Calculated properties

* TiMo<sub>2</sub>Si<sub>2</sub>C<sub>5</sub> (space group No. 160): vdW-DF2 formation energy 0.0 eV atom⁻¹
* Ga<sub>5</sub>Al<sub>3</sub>Se<sub>8</sub> (space group No. 156): r2SCAN+D3(BJ) formation energy -0.7 eV atom⁻¹
* Mg<sub>4</sub>CdS<sub>5</sub> (space group No. 119): PBEsol formation energy -1.3 eV atom⁻¹
* SiSn (space group No. 21): revTPSS (remark: doubtful: it includes the strain energy of another functional's geometry) formation energy 0.2 eV atom⁻¹
* L12 MnPd<sub>3</sub> (space group No. 221): PBEsol formation energy -0.2 eV atom⁻¹
* gamma-Na<sub>2</sub>Si<sub>2</sub>O<sub>5</sub> (space group No. 88): MACE-MPA-0 (machine-learned potential) formation energy -2.6 eV atom⁻¹ [experiment: Na2Si2O5 (monoclinic, P21/c): formation enthalpy -2473.6 kJ/mol (298 K)]
* Sr<sub>2</sub>ZrTiO<sub>6</sub> (space group No. 225): rSCAN (remark: doubtful: it includes the strain energy of another functional's geometry) formation energy -3.5 eV atom⁻¹
* SnGe<sub>2</sub>Se<sub>2</sub>Te (space group No. 156): LDA formation energy -0.2 eV atom⁻¹
* ScB<sub>3</sub>N<sub>4</sub> (space group No. 44): PET-MAD-S 1.6 (machine-learned potential) (remark: doubtful: it includes the strain energy of another functional's geometry) formation energy -0.6 eV atom⁻¹
* CoCu3 (space group P63/mmc): PBEsol formation energy 0.2 eV atom⁻¹
* ScAlO<sub>3</sub> (space group No. 12): PBE (remark: doubtful: it includes the strain energy of another functional's geometry) formation energy -3.3 eV atom⁻¹
* BaHgTe<sub>2</sub> (space group No. 166): PBE formation energy -0.7 eV atom⁻¹